At the r²SCAN level, Hf<sub>4</sub>CN<sub>3</sub> in Pm-3m shows an E<sub>form</sub> of -1.73 eV atom⁻¹.

At the r²SCAN level, Al<sub>4</sub>Ga<sub>4</sub>OsRu<sub>3</sub> in P4mm shows an E<sub>form</sub> of -0.52 eV atom⁻¹.

At the r2SCAN+U level, NiCsO<sub>2</sub> in Cmce shows an E<sub>form</sub> of -1.18 eV atom⁻¹.

According to GGA-PBEsol, W<sub>3</sub>Ti<sub>2</sub>ScC<sub>6</sub> in R3m has an E<sub>form</sub> of -0.54 eV atom⁻¹.

According to r2SCAN+rVV10, WTeI in F-43m has an E<sub>form</sub> of -0.04 eV atom⁻¹.

At the r²SCAN level, GaCrB<sub>2</sub>O<sub>6</sub> in R-3 shows an E<sub>form</sub> of -2.43 eV atom⁻¹.

At the r²SCAN level, Ga<sub>2</sub>AgSi<sub>2</sub>AsP<sub>4</sub> in P1 shows an E<sub>form</sub> of -0.27 eV atom⁻¹.

At the r2SCAN+U level, lithium gallate in Pnma shows an E<sub>form</sub> of -2.24 eV atom⁻¹.

At the r²SCAN level, ZnAgYTe<sub>3</sub> in R3m shows an E<sub>form</sub> of -0.90 eV atom⁻¹.

According to r²SCAN, Zn<sub>2</sub>Au<sub>4</sub>Ca in I4/mmm has an E<sub>form</sub> of -0.50 eV atom⁻¹.

According to r2SCAN+rVV10, SiNF<sub>7</sub> in R3m has an E<sub>form</sub> of -2.11 eV atom⁻¹.

According to r2SCAN+rVV10, In<sub>4</sub>S<sub>5</sub> in I4/m has an E<sub>form</sub> of -0.67 eV atom⁻¹.

According to HSE, Cu<sub>2</sub>BaO<sub>4</sub> in P4/mnc has an E<sub>form</sub> of -1.18 eV atom⁻¹.

At the HSE level, BeNb2SiO8 in I-4m2 shows an E<sub>form</sub> of -2.72 eV atom⁻¹.

According to r²SCAN, Hf<sub>2</sub>B<sub>2</sub>C in P6<sub>3</sub>/mmc has an E<sub>form</sub> of -1.04 eV atom⁻¹.

According to r2SCAN+rVV10, PbGeTeSe in R3m has an E<sub>form</sub> of -0.31 eV atom⁻¹.

According to r2SCAN+rVV10, Ga<sub>2</sub>TlRbTe<sub>3</sub> in P2/m has an E<sub>form</sub> of -0.60 eV atom⁻¹.

According to r2SCAN+rVV10, BiCdPt in F-43m has an E<sub>form</sub> of -0.30 eV atom⁻¹.

At the r2SCAN+rVV10 level, HfZrNbTe2 in I4mm shows an E<sub>form</sub> of -0.73 eV atom⁻¹.

According to r²SCAN, BiCd<sub>2</sub>ScLaLi<sub>2</sub>SbAs<sub>2</sub> in P3m1 has an E<sub>form</sub> of -0.81 eV atom⁻¹.

Experimentally, NaNO3 (R-3c) has a formation enthalpy of -467 kJ/mol, or -0.968 eV/atom (298 K). At the r²SCAN level, nitratine (sodium nitrate) shows an E<sub>form</sub> of -1.01 eV atom⁻¹.

According to r2SCAN+U, Ag5Ni2V3O12 in C2 has an E<sub>form</sub> of -1.39 eV atom⁻¹.

According to r²SCAN, AgCuLi<sub>4</sub>Sb<sub>2</sub> in P-4m2 has an E<sub>form</sub> of -0.49 eV atom⁻¹.

At the r2SCAN+D4 level, Pt<sub>3</sub>Se<sub>4</sub> in R-3m shows an E<sub>form</sub> of -0.39 eV atom⁻¹.